Computed values

crystal; system; functional; remark; harmonic free energy of adsorption at 10 Pa (200 °C) [eV]; harmonic free energy of adsorption at 10 Pa (300 °C) [eV]; harmonic free energy of adsorption at 10 Pa (400 °C) [eV]
MoCl3 adsorbed on Mo(110); -; RPBE//rev-vdW-DF2; "the same calculation in rev-vdW-DF2 missed its lab check on binding energies; some starts fell apart, so it may be short-lived"; -1.76; -1.47; -1.18
cyclo[C(C(CH2)(CH3))CHCHC(CH3)CHCH](ads) on Ru(10-11); -; rev-vdW-DF2; this method missed its lab check on binding energies; -2.66; -2.33; -2.00
Al(Me-amd)(CH3)2 adsorbed on Al/Sc-terminated Al3Sc(111); Me-amd: N,N'-dimethylacetamidinate; r2SCAN+rVV10//rev-vdW-DF2; the same calculation in rev-vdW-DF2 missed its lab check on binding energies; 0.30; 0.64; 0.98
CH3C(CH3)NH adsorbed on Si-terminated Mo3Si(110); -; rev-vdW-DF2; this method missed its lab check on binding energies; 0.05; 0.34; 0.63
CH3OH on the Si-terminated PtSi(011) surface (axes b < a < c); -; r2SCAN+rVV10//rev-vdW-DF2; the same calculation in rev-vdW-DF2 missed its lab check on binding energies; 0.19; 0.43; 0.66
HF adsorbed on Si-terminated C54-TiSi2(111); -; rev-vdW-DF2; this method missed its lab check on binding energies; 0.71; 0.90; 1.08
SiCl2 on the mixed cobalt/silicon-terminated CoSi (100) surface; -; rev-vdW-DF2; this method missed its lab check on binding energies; -1.10; -0.84; -0.58
SiH3N(CH3)2 adsorbed on Si-terminated ZrSi2(021) (axes c < a < b); -; optB88-vdW//rev-vdW-DF2; the same calculation in rev-vdW-DF2 missed its lab check on binding energies; 0.41; 0.71; 1.01
Ni(acac)2 adsorbed on the Ni(111) surface; acac: acetylacetonate; optB88-vdW//rev-vdW-DF2; the same calculation in rev-vdW-DF2 missed its lab check on binding energies; -0.60; -0.25; 0.09
WCl5 on Si-terminated tetragonal WSi2(112); -; RPBE//rev-vdW-DF2; the same calculation in rev-vdW-DF2 missed its lab check on binding energies; 0.13; 0.42; 0.70
CH3C(NH)NH2 adsorbed on Co(0001); -; r2SCAN+rVV10//rev-vdW-DF2; the same calculation in rev-vdW-DF2 missed its lab check on binding energies; -0.20; 0.10; 0.39
Al(CH3)2Br/Al3Ta(110) (Al-terminated); -; RPBE//rev-vdW-DF2; the same calculation in rev-vdW-DF2 missed its lab check on binding energies; 0.76; 1.04; 1.32
MoOI2 adsorbed on Si-terminated Mo5Si3(110); -; r2SCAN+rVV10//rev-vdW-DF2; the same calculation in rev-vdW-DF2 missed its lab check on binding energies; -3.35; -3.02; -2.70
I2 adsorbate on γ-phase TiAl(110) with Al termination; -; rev-vdW-DF2; this method missed its lab check on binding energies; -0.14; 0.09; 0.32
SiCl3F adsorbed on Si-terminated NiSi2(111); -; rev-vdW-DF2; this method missed its lab check on binding energies; 0.82; 1.06; 1.29
SiHF3 adsorbed on Ni-terminated δ-Ni2Si(100) (axes b < a < c); -; optB88-vdW//rev-vdW-DF2; "the same calculation in rev-vdW-DF2 missed its lab check on binding energies; some starts fell apart, so it may be short-lived"; 0.21; 0.45; 0.69